Calculated properties

When a B-for-Si substitution in hafnon (HfSiO$_{4}$) (total spin moment of 1 μB in the 0 charge state and 0 μB in the -1 charge state) is calculated with DFT-HSE06, the (1-/0) level relative to the valence band maximum is 1.17 eV and the (1-/0) level's depth below the conduction band minimum is 6.08 eV.
We ran DD-r2SCAN on a Pt-for-Zn substitution in B4 ZnO (most stable geometry for each charge state) (remark: the spin is unsure; not checked against measurements) and found that its (1+/2+) level relative to the valence band maximum is 1.00 eV, its pressure coefficient of the (+2/+1) transition level relative to the valence band maximum is -26 meV/GPa and its d[E$_{C}$ − ε(+2/+1)]/dP is 41 meV/GPa.
When an extra Ca atom in phosphosilicate glass with one P to eight Si (mean over cells' lowest sites) is calculated with HSE06 on r2SCAN geometries (remark: not checked against measurements; the glass is a bond-switching model), the (0/2+) level relative to the valence band maximum is 3.64 eV.
We ran DFT-HSE06 on vanadium (V, which isn't a vacancy) on Al's site in Al8SbAs7 (space group F-43m) (an ordered alloy, on the 16e site with 3 As + 1 Sb neighbours at a mean 2.49 Å) (remark: less sure for a partly filled d or f shell; this method missed its lab check) and found that its (1-/0) level relative to the valence band maximum is 1.48 eV and its (1-/0) level's depth below the conduction band minimum is 0.18 eV.
When a vanadium-for-Y substitution in cubic Y$_{2}$O$_{3}$ (6-fold O-coordinated Y site, mean distance 2.28 Å, total magnetic moment 2 μB for q = 0 and 3 μB for q = -1) is calculated with DFT-HSE06, the (1-/0) level relative to the valence band maximum is 4.08 eV and the (1-/0) level's depth below the conduction band minimum is 1.58 eV.
When a Li–Sc defect pair (Li$_{\mathrm{Mg}}$–Sc$_{\mathrm{Mg}}$) in cubic MgO (space group Fm$\bar{3}$m) (most stable geometry for each charge state) is calculated with DFT-HSE06 (remark: not checked against measurements), the (0/1+) level relative to the valence band maximum is 0.02 eV, the pressure coefficient of the (+1/0) transition level relative to the valence band maximum is -9 meV/GPa and the d[E$_{C}$ − ε(+1/0)]/dP is 74 meV/GPa.
When a Sr–vacancy defect pair (Sr$_{\mathrm{Hf}}$–V$_{\mathrm{O}}$) in ordered Hf$_{0.5}$Zr$_{0.5}$O$_{2}$ (space group Pc) (ordered alloy, lowest-energy configuration for each charge state) is calculated with DD-r2SCAN (remark: not checked against measurements), the (1-/0) level relative to the valence band maximum is 4.57 eV, the pressure coefficient of the (0/-1) transition level relative to the valence band maximum is 4 meV/GPa and the d[E$_{C}$ − ε(0/-1)]/dP is 10 meV/GPa.
When amorphous SiO$_{2}$ with one OH group to six Si, containing one interstitial Ir atom (mean of per-cell minimum-energy sites) is calculated with PBEsol on r2SCAN geometries (remark: not checked against measurements; the glass is a bond-switching model), the (1+/2+) level relative to the valence band maximum is 0.50 eV, the (0/1+) level relative to the valence band maximum is 2.29 eV and the (1-/0) level relative to the valence band maximum is 3.23 eV.